Compound & Space group & Case & Functional & Remark & Surface energy γ [J/m²] & measured \\
\hline
(110)-oriented CoVSi surface & F4̄3m & 5.7 Å thin film & PET-OMat-S (machine-learned potential) & - & 2.50 & - \\
(112̄0)-oriented MoN surface & P6₃/mmc & 7.1 Å thin film & PBE & doubtful: it includes the strain energy of another functional's geometry & 2.35 & - \\
(100)-oriented ordered CoGe₀.₅Si₀.₅ surface & P2₁ & 13.5 Å thin film & SevenNet-0 (machine-learned potential) & - & 0.91 & - \\
Hg4ZnS5 & R3m & (11-20) surface, 6.2 Å film & PBE & - & 0.21 & - \\
(112̄0)-oriented hcp Al surface & P6₃/mmc & 11.4 Å thin film & PBEsol & - & 1.13 & Al (fcc, Fm-3m): mean surface energy = 1.14 J/m² \\
(110)-oriented double perovskite OsLiBa₂O₆ surface & - & 8.6 Å thin film & PET-OMAD-S (machine-learned potential) & - & 0.67 & - \\
(100)-oriented ordered GaP₀.₅As₀.₅ surface & Pmn2₁ & 4.0 Å thin film & revPBE+D3(BJ) & - & 0.83 & - \\
(0001)-oriented Co₂Mn surface & P3̄m1 & 11.8 Å thin film & LDA & doubtful & 2.76 & - \\